1. In-Zn-O in the amorphous phase (In:Zn at. ratio 1:5), In atom (neighbours O at 2.06, 2.14, 2.14 and 2.27 Å; H at 1.81 Å; nearest metal Zn at 3.00 Å; 1.81 Å from the defect) at an O vacancy holding one H (charge 0; as H on metal; the missing O was bonded to 3 In; nearest metals In at 2.1 Å, In at 2.2 Å, In at 2.8 Å, In at 3.5 Å and Zn at 3.6 Å): r²SCAN (remark: a learned potential made the glass; it may ionize in a larger cell; this form is never the stable one in HSE06) local s spin magnetization inside the PAW sphere -0.001 electrons, p-projected spin density integrated over the atomic PAW sphere 0.004 electrons, local d spin magnetization in the PAW sphere 0.003 electrons
2. scission of surface-bound HCOOH into surface-bound HCO and OH on Ru(0001) predosed with O to 5.9 atoms/nm², 1.02 nm² cell: r2SCAN+rVV10//rev-vdW-DF2 (remark: not checked against measurements) reaction energy with each species adsorbed separately 0.05 eV
3. aqueous Si-Si hydrolysis in SiGe modeled as the Si(OH)3-Si(SiH3)2GeH3 cluster, 3 further explicit waters, in pure water, associative path: PBE0-D3(BJ)/SMD//B3LYP-D4 (remark: this method missed its lab check) ΔG‡ at 25 °C (maximum rise in G from the reactants or any prior minimum) 71.4 kJ/mol, log10 of the per-bond transition state theory rate in s⁻¹ at 25 °C in pure H2O 0.3
4. H/Si(100)-(2×1) with one H at each end of every dimer, reaction Si-H* + SiH2(NHtBu)2 → Si-NHtBu* + SiH3(NHtBu) (ligand's swap with surface hydrogen), 1.18 nm² cell: HSE06-D3(BJ)//r2SCAN+rVV10 (remark: not checked against measurements) energy change on reactant adsorption (adsorbed minus separated) -0.71 eV, overall reaction energy ΔE (isolated reactants → isolated products) 0.00 eV, ΔE_rxn from separated reactants to products still adsorbed on the surface -0.50 eV, energy change on desorption of the product molecule (adsorbed → gas) 0.50 eV
5. GaInSeTe2 monolayer of the α-In2Se3 structure type, stacked Te-Ga-Se-In-Te upward from the bottom, the polar form is the one with its fourfold metal below, in the reversed form with its fourfold metal above, on the polar form's lattice: PBEsol (remark: not checked against measurements; the gap closes away from the polar form, so it's sensitive to the k-mesh) energy relative to the polar form 438.40 meV per 5-atom cell
6. polar orthorhombic (Pca21) ZrO2 with In on 6.25% of the cation sites and compensating vacancies on 1.56% of the O sites, (111) film at 0% biaxial strain, one quasi-random Zr30In2O63 cell, uniform polarization reversal with oxygen crossing the cation planes, through Pbcm: HSE06 on r2SCAN+rVV10 geometries calculated E_gap (at the transition state) 4.83 eV
7. w-AlN, substitutional hafnium impurity at the aluminum site (Hf(Al)), charge 0, spin 1/2, about Cs symmetry, nucleus: Al with 4 N at 1.90 to 1.92 Å, 2.98 Å from the atom with the most spin, mean of 2 alike: PBEsol on HSE06 geometries (remark: the isotropic part lacks core polarization) isotropic hyperfine parameter a for ²⁷Al 19.7 MHz, ²⁷Al dipolar hyperfine coupling b (A∥ = a_iso + 2b) 6.82 MHz
8. Y at the Cu/β-Si3N4 coincidence phase boundary, (111) plane of Cu against (0001) plane of β-Si3N4, one solute atom per 0.50 nm², matched at 9:1 surface cells, rotated by 0°, Si3N4 strained by -0.3% and -0.3%: r²SCAN (remark: not checked against measurements; an idealized interface, with no sites tried inside the Si3N4; may not be fully relaxed; the conductor would break within itself first; the fracture surfaces are metastable; includes a transfer of charge that parted faces wouldn't have) ΔE_seg^s, bulk Cu substitutional site → Si3N4 fracture surface (negative if segregation is favored) -3.94 eV